| Crystal | Space group | System | Method | Remark | Activation energy for Ni-vacancy-mediated diffusion at equilibrium under Ni-rich conditions, referenced to the most stable site [eV] | Si-rich equilibrium activation enthalpy of diffusion via V_Ni, with its most stable site as the zero of energy [eV] |
|---|---|---|---|---|---|---|
| Ni2Si | Pnma | dissolved Zn, rich limits set by the pure elements or spontaneous vacancies, ignoring other compounds | optB86b-vdW on r2SCAN geometries | the same calculation in r2SCAN missed its lab check | 4.26 | 1.34 |